Computed values

When Hf1 N1 Zr2 (space group Immm) ((001)-plane biaxial strain: -1.5%) is calculated with PET-OMat-S (machine-learned potential), the ΔE vs. the undeformed cell is 7.898 meV/atom and the average in-plane stress (σ_xx + σ_yy)/2 (tensile > 0) is -4.826 GPa.

We ran PBEsol on Cu1 Nb8 Ni3 (space group C2/m) and found that its mean atomic volume is 15.2 Å3/atom.

When C6H8N10O10 (space group P-1) (under 1.5 GPa pressure) is calculated with LDA, the calculated direct gap E_g,dir is 2.382 eV.

We ran TASK on fcc argon (under 4 GPa pressure) (remark: doubtful) and found that its hole effective mass m_h* harmonically averaged over directions is 1.932 m₀.

We ran LDA on Ba2 In2 Mn1 O6 (space group R-3m) (remark: doubtful: it includes the strain energy of another functional's geometry) and found that its E_f is -1.95 eV atom⁻¹.

When tantalum phosphide (TaP) (space group I41md) (uniaxially strained by +1.6% along [110], zero transverse strain) is calculated with PET-OMAD-S (machine-learned potential), the ΔE vs. the undeformed cell is 5.402 meV/atom and the uniaxial normal stress (compression negative) is 6.743 GPa.

We ran rVV10 on In3 O7 V1 (space group R3m) (+2% biaxial (0001) strain at constant perpendicular cell length) and found that its calculated direct gap E_g,dir is 2.350 eV.

We ran HSE06 on B2 Ca1 F8 (space group P-3m1) ((0001)-plane biaxial strain: +0.8%) and found that its calculated E_gap is 10.19 eV.